aluminum replacing hafnium paired with a vacancy of oxygen at the 180-degree domain wall on (010) in polar orthorhombic (Pca21) HfO₂, opposite sign of tetragonal distortion in the two domains, no polar-layer offset, local Pbca structure, defect of charge +1 at fractional coordinates (0, 0, 0) and (-0.25, -0.25, 0.25) of the paraelectric parent, 3-coordinated oxygen site, wall area 53 Å² per defect | PBEsol on r2SCAN+rVV10 geometries (remark: not checked against measurements; uncorrected for its images' field, which can attract the wall) | abs(ΔE) between the two domains 0.001 eV
gadolinium-doped GaN, hexagonal BN-like polymorph with planarity enforced, 16.7% cation-site doping, Ga₄₀Gd₈N₄₈ SQS supercell, one configuration, coherent with wurtzite (0001) at +2% biaxial strain | r2SCAN+rVV10 (remark: not checked against measurements) | energy above the wurtzite film 376.3 meV per formula unit
amorphous SiO₂ with 4.1×10¹⁴ OH/cm², reaction Ru(chd)(CO)3 → Ru(chd)(CO)2* + CO (Ru(chd)(CO)3 = tricarbonyl(1,3-cyclohexadiene)ruthenium) at a full inhibitor layer of bis(dimethylamino)dimethylsilane (bound by SiMe2(NMe2)2 + H* → SiC4H12N* + C2H7N; 2.1 per nm²), less one molecule per cell,, 1.45 nm² supercell, gas pressure 10 Pa | transition-state theory on r2SCAN+rVV10 (remark: not checked against measurements; one patch of a glass that a learned potential made; the reference layer relaxed to a lower form; the slab has a lower form; with estimated vibrations) | log10 of the first-order rate constant for desorption of the gaseous product in s⁻¹ at 250 °C 11.1 | log10 of the reaction probability per surface collision at 250 °C -13.9
the Σ59 (553)[1-10] symmetric tilt grain boundary in fcc Ir | RPBE (remark: not checked against measurements) | work of separation (W_sep) 3.24 J/m^2
N-substituted o-Hf₀.₅Zr₀.₅O₂ (Pca2₁, polar) with N on 6.25% of anion sites and compensating vacancies on 3.12% of O sites, fully relaxed, single Hf₁₆Zr₁₆O₅₈N₄ SQS | r2SCAN+rVV10 | effective coordination number of hafnium 6.5 | average bond distance of Hf to its bonded neighbors 2.127 Å | effective coordination number of zirconium 6.6 | average bond distance of Zr to its bonded neighbors 2.152 Å | effective coordination number of nitrogen 3.7 | average bond distance of N to its bonded neighbors 2.168 Å
Re at the Σ13 symmetric tilt grain boundary of bcc Mo with boundary plane (510) and tilt axis [001], solute on the Mo site 1.6 Å away from the interface plane, boundary area of 0.76 nm² per solute atom | DFT-r2SCAN (remark: this method missed its lab check) | impurity segregation energy with respect to the substitutional position in bulk Mo (negative = attractive) -0.04 eV
gas-phase dissociation Nb(NMe2)2 → Nb(NMe2) + NMe2 | B2GP-PLYP-D3(BJ)//ωB97X-D3(BJ) (remark: not checked against measurements) | bond dissociation energy (BDE) at 0 K 3.70 eV
the gas-phase dissociative ionization e⁻ + HO2 → OH + O⁺ + 2 e⁻, parent molecule: hydroperoxyl radical | PBE0-D3(BJ)//ωB97X-D3(BJ) (remark: not checked against measurements) | thermodynamic threshold (T = 0 K) 16.72 eV
clean Co(0001) surface, C atom (in C4H10Al; bonded to 3 H and C; one of 2 alike) of reacted AlEt3 (split into C4H10Al (on Co) and C2H5 (on Co)), 1.19 nm⁻² coverage | PBEsol ΔSCF on r2SCAN+rVV10 geometries (remark: not checked against measurements; other products may be lower) | core-level C 1s binding-energy shift (relative to C bonded to 3 H and C in gaseous AlEt3, after adding the adsorbate-free surface's work function) -1.02 eV
atomic O adsorbed on aminated monoclinic HfO2(001), with 3.8 bridging NH2 and 3.8 bridging OH per nm², coverage 0.95 per nm² | HSE06-D3//r2SCAN+rVV10 (remark: not checked against measurements; the surface is metastable, as it has a lower form; at best metastable, as a reacted form is lower in r2SCAN+rVV10; a bond of the surface opens) | adsorption energy E_ads (negative = exothermic) -2.96 eV | E_ads (vs. ½ O₂) -0.25 eV
the gas-phase dissociation AlCl2(SMe) → AlCl2 + SMe | CCSD(T)//ωB97X-D3(BJ) (remark: not checked against measurements) | bond dissociation energy (BDE) at 0 K 3.82 eV
AlN(0001) with 0.75 ML NH₂ and 0.25 ML NH₃ together capping every top Al atom, F atom (in C4HF5; bonded to C; F-C 1.32 Å; one of 2 alike) of reacted hexafluorobutadiene (split into C4HF5 (with H from the slab, on N) and F (with no bond to the surface)), 1.00 nm⁻² coverage | HSE06 ΔSCF on r2SCAN+rVV10 geometries (remark: not checked against measurements; the slab has an unscreened polarization field; other products may be lower) | ΔBE(F 1s) vs. F bonded to C at 1.31 Å in C₄F₆(g) -2.90 eV
F occupying the oxygen site in underdense a-InGaZnO₄ (ρ = 5.24 g cm⁻³), O site originally coordinated by Ga (1.82 Å) and two In (2.15, 2.19 Å), EF at the CBM, referenced to ½F₂ and ½O₂ | HSE06 (relaxed in HSE06) (remark: a learned potential made the glass; not checked against measurements; one site in one model; includes a lasting rearrangement of the glass) | formation energy in charge state -1 0.32 eV
polar orthorhombic (Pca21) HfO₂ with Si on 6.25% of the cation sites, (111)-oriented film at 0% biaxial strain, single Hf₃₀Si₂O₆₄ special quasirandom structure | r2SCAN+rVV10 | mean atomic charge of Si from Bader analysis 3.30 e | mean atomic charge of Hf from Bader analysis 2.73 e | mean atomic charge of O from Bader analysis -1.38 e
amorphous Ta2O5 with 4.7 OH per nm², reaction O-H* + Ru(tmm)(CO)3 → O-Ru(CO)3(tmm·H)* (Ru(tmm)(CO)3 = tricarbonyl(trimethylenemethane)ruthenium) at a full inhibitor layer of acetic acid (bound by AcOH + OH* → C2H3O2* + H2O; 3.9 per nm²), less one molecule per cell,, 1.27 nm² cell | r2SCAN+rVV10 (remark: one patch of a glass that a learned potential made; the slab has a lower form) | atoms-in-molecules (AIM) charge of the reacting O atom at the transition state -1.22 e | atoms-in-molecules (AIM) charge of the reacting H atom at the transition state 0.35 e | atoms-in-molecules (AIM) charge of the reacting Ru atom at the transition state 0.94 e | atoms-in-molecules (AIM) charge of the reacting C atom at the transition state -0.29 e
boron-doped GaN, hexagonal BN-like polymorph with planarity enforced, 16.7% cation-site doping, Ga₄₀B₈N₄₈ SQS supercell, one configuration, coherent with wurtzite (0001) at -2% biaxial strain | DFT-r2SCAN (remark: not checked against measurements) | energy above the wurtzite film 425.2 meV per formula unit
gas-phase reaction W(CO)5(PF3) → W(CO)5 + PF3 | r2SCAN-D4//PBE0-D3(BJ) (remark: this method missed its lab check) | reaction enthalpy for bond cleavage at 298 K 178.7 kJ/mol
single P_Rh defect on a site 0.7 Å under the stepped (211) surface of Rh | RPBE on rescaled rev-vdW-DF2 geometries (remark: the same calculation in rev-vdW-DF2 missed its lab check on pure metals) | formation energy of substitutional P at the Rh site relative to PH₃(g) − 3/2 H₂(g) and Rh(s) -1.43 eV | E_seg (vs. equivalent site 4.5 Å deep, negative when this site is preferred) -1.55 eV
the reaction CHNH2* → CNH2* + H* on Si-terminated NbSi2(10-12) | rev-vdW-DF2 (remark: not checked against measurements; the surface itself rearranges) | ΔEr (each adsorbed species calculated separately) -0.06 eV
amorphous Si3N4 with 4.3 F and 4.3 NH per nm², etch step (*N)2SiF2 + HF(g) → (*N)SiF3 + *NH (HF breaking the Si-N back bond; once the site has reacted with 1 HF), at the Si that starts bonded to F at 1.58, F at 1.58, N at 1.72 and N at 1.74 Å, whose 1.72 Å bond breaks, 1.16 nm² cell | transition-state theory on RPBE//r2SCAN+rVV10 (remark: r2SCAN+rVV10 missed its lab check on barriers; its edge-sharing tetrahedra may be unusually reactive; one patch of a glass that a learned potential made; one site of one small amorphous model; the surface is metastable, as it has a lower form) | log₁₀[r(1 Torr, 25 °C)/s⁻¹] for reaction from the gas phase (r per free site) -14.4 | log₁₀[r(1 Torr, 250 °C)/s⁻¹] for reaction from the gas phase (r per free site) -7.1 | log₁₀[r(1 Torr, 600 °C)/s⁻¹] for reaction from the gas phase (r per free site) -3.2 | log₁₀ of the surface reaction rate constant k (s⁻¹) from the adsorbed state at 25 °C -6.7
reaction Zr(N(CH3)2)2* + H* → Zr(N(CH3)2)* + HN(CH3)2* on Si-terminated ZrSi2(021) (axes c < a < b) | optB88-vdW//rev-vdW-DF2 (remark: this method puts whole depositions too far uphill) | ΔEr (each adsorbed species calculated separately) 0.54 eV
Ti(NH₃)Cl₃* dissociation into TiCl₃* and NH₃* on the N/Ti-terminated TiN(100) surface | RPBE//rev-vdW-DF2 (remark: this method puts whole depositions too far uphill) | ΔEr (each adsorbed species calculated separately) 0.17 eV
reaction H2* + F* → HF* + H* on Al-terminated γ-TiAl(110) | r2SCAN+rVV10//rev-vdW-DF2 (remark: not checked against measurements; the slab's lower magnetic state isn't used) | ΔEr (each adsorbed species calculated separately) 0.63 eV
neutral Sc atom interacting with a neutral W atom in vacuum, most stable electronic state found, E = 0 for the dissociated atoms | scalar-relativistic LDA (remark: not checked against measurements; lacks spin-orbit coupling, which matters here) | interatomic potential energy U(r) at r = 1.6 Å 1.679 eV | interatomic potential energy U(r) at r = 1.8 Å -2.805 eV | interatomic potential energy U(r) at r = 2 Å -3.878 eV